DFT-PBE gives BiInH6 (space group P4/mmm, No. 123) (P4/mmm order with 33% unlike pairs) (remark: doubtful: it includes the strain energy of another functional's geometry) a relative energy E_rel (reference: Fm-3m ordering) of 9.298 meV per atom.